Simulation summary

InGaZnO4 (space group P2/m, monoclinic), pair made of substitutional F on the O site and substitutional N on the O site, compositionally ordered alloy; hybrid DFT (HSE06) (remark: F_O–N_O(+4) may not be converged; the host may rearrange around N_O(+3); N_O(+3) may not be converged); binding energy (positive if they attract) (F_O(+1) + N_O(+3) → F_O–N_O(+4)): -1.50 eV
YAsTe (space group Pnma, orthorhombic), (102) face, half a plane of As termination above As; r²SCAN+rVV10; work function: 4.66 eV
Ba2P2TeO9 (space group P-1, triclinic), Ba vacancy, Wyck. 2i, x/a = 0.37, y/b = 0.81, z/c = 0.42; r²SCAN with HSE06 band edges; emission width at 300 K (electron capture at charge -1): 0.78 eV
Eu(ClO4)3 (space group P63/m, hexagonal), (10-10) face, half a plane of O termination above half a plane of O and Cl, from the bulk band edges; DFT (r2SCAN); ionization energy: 8.89 eV
sulvanite-type Cu3TaS4 (space group P-43m), interstitial Ta; r²SCAN with HSE06 band edges; unpaired electrons (charge +3): 0.00; unpaired electrons (charge +2): 1; unpaired electrons (charge +1): 0.00; unpaired electrons (charge 0): 1
NdAgPb (space group P63mc), (10-12) surface, ending in half a plane of Ag over Pb; DFT (r2SCAN); work function: 3.87 eV
NASICON-type SrZr4(PO4)6, H interstitial defect; DD-RSH-CAM; transition level above valence band (+1/-1): 6.64 eV; transition level below conduction band (+1/-1): 2.40 eV
CaCo2Ge2 (space group I4/mmm, tetragonal), (001) face, half a plane of Ca termination above Ge; DFT (r2SCAN); outer atoms move out from slab middle (Ca): -0.32 Å
triclinic Sr2V2O7, (010) face, O termination above 2 O, from the bulk band edges; hybrid DFT (HSE06); electron affinity: 3.48 eV
brannerite-type ZnV2O6 (space group C2/m, monoclinic), substitutional F on the O site, Wyck. 4i, x/a = 0.35, y/b = 0, z/c = 0.89; r²SCAN with HSE06 band edges; emission width at 300 K (hole capture at charge 0): 0.50 eV
double perovskite Ba2MgWO6, W vacancy; r²SCAN with HSE06 band edges; unpaired electrons (charge -2): 0.00; unpaired electrons (charge -5): 1; unpaired electrons (charge -6): 0.00
4H-SiC (space group P63mc, hexagonal), pair made of substitutional S on the C site and an O interstitial defect; DFT (r2SCAN) (remark: S_C–O_i(+2) is lower with its parts further apart); binding energy (positive if they attract) (S_C(+2) + O_i(0) → S_C–O_i(+2)): -0.09 eV
BaSr2AlO4F (space group I4/mcm, tetragonal), (100) face, Sr termination above 2 O, from the bulk band edges; DFT (r2SCAN); electron affinity: -1.02 eV
W2C (space group Pnnm); DFT (r2SCAN); theoretical band gap: 0.00 eV; vs experiment: W2C (hexagonal): band gap = 0 eV (a metal, no gap)
BaCaGa4O8 (space group Imm2, orthorhombic), (110) face, O termination above GaO, from the bulk band edges; DFT (r2SCAN); ionization energy: 7.30 eV
Ga4SnO7 (space group Pmn21, orthorhombic), substitutional Nd on the Sn site; r²SCAN with HSE06 band edges (remark: further charges may be stable); unpaired electrons outside 4f shells (charge +1): 0.00; unpaired electrons outside 4f shells (charge 0): 1
CaxCe1−xRh2 (x = 0.25) (space group Fd-3m, cubic), disordered solid solution; DFT (r2SCAN); formation energy: -0.69 eV per atom
Zr3SnO8 (space group P-43m, cubic), (111) face, 3 O termination above O, from the bulk band edges; hybrid DFT (HSE06); electron affinity: 2.20 eV
Ba2NH (space group R-3m), N vacancy; r²SCAN with HSE06 band edges (remark: further charges may be stable); zero phonon line (hole capture at charge +1): 1.45 eV; relaxation energy (hole capture at charge +1): 0.31 eV; mean phonon energy (hole capture at charge +1): 61 meV; lower bound on the Huang Rhys factor (hole capture at charge +1): 5.1; classical barrier to nonradiative capture (hole capture at charge +1): 1.02 eV; emission peak if radiative (hole capture at charge +1): 1.13 eV
GaTeF (space group Pm, monoclinic), substitutional O on the F site, 1a site (0.7, 0, 0.79), most favorable growth conditions for the defect; r²SCAN+rVV10 with HSE06 band edges; formation energy with Fermi level in mid gap: 1.41 eV
Cd2ZnO3 (space group Imm2, orthorhombic), Cd antisite on the Zn site, defect formation energy minimized over growth conditions; r²SCAN with HSE06 band edges; formation energy with Fermi level at valence band top (charge 0): 0.34 eV
Sr4Sn3O10 (space group I4/mmm, tetragonal), (102) face, SnO2 termination above SrO, SrO, SnO2 and SrO; DFT (r2SCAN); theoretical gap at face: 0.00 eV
Al1.75Co0.25O3 (space group R-3c), random alloy; DFT (r2SCAN); volume: 8.5 Å³ per atom
GaAs, interstitial Cl diffusion, q=-1; DFT (r2SCAN); migration barrier (in all three dimensions): 0.84 eV